Calculated properties

Q: What does r2SCAN give for Co2Ni intermetallic (I4/mmm) (remark: metallic, and in good metals electrons carry most of the heat)?
A: The Pugh's ductility index (B/G) is 2.00, the longitudinal sound velocity is 6.24 km s⁻¹, the shear wave velocity is 3.42 km s⁻¹, the average acoustic velocity is 3.81 km s⁻¹, the Debye temperature θD is 515 K and the minimal lattice thermal conductivity (k_min) is 1.5 W/(m·K).

Q: What does r2SCAN give for CdTiO3 (Pnma)?
A: The electron effective mass along the a axis is 1.1 m0, the me* along c is 1.1 m0 and the effective electron mass in the b direction is 1.1 m0.

Q: What does r2SCAN give for manganese zinc germanide (Mn2ZnGe) (P4/mmm)?
A: The C11 is 183 GPa, the C12 is 53.4 GPa, the C13 is 59.7 GPa, the C33 is 158 GPa, the C44 is 76.6 GPa and the C66 is 63.5 GPa.

Q: What does r2SCAN give for CeCuOTe (P2_1/m)?
A: The C44 is 23.4 GPa, the C55 is 22.5 GPa, the C66 is 39.7 GPa, the C15 is 8.6 GPa, the C25 is 2.7 GPa and the C35 is -0.7 GPa.

Task: estimate the r2SCAN+U result for silver nickel oxide (Ag2NiO3) (P-3m1).
Answer: avg. Bader charge (Ag) 0.84 e, avg. Bader charge (Ni) 1.35 e and avg. Bader charge (O) -1.01 e

Q: What does r2SCAN give for Co7P4 (P-6m2)?
A: The ρ_calc is 7.46 g/cm^3.

Q: What does r2SCAN give for hexacelsian (barium aluminosilicate) (P-3)?
A: The oxygen 2p occupation number per atom is 5.2 and the occupied O 2p band center relative to the valence band maximum is -2.09 eV.

Q: What does r2SCAN give for Pd3Si (I-4)?
A: The L* is 78, the CIE a* is 1, the yellowness (b*) is 5 and the chroma in the CIE L*a*b* colour space is 5.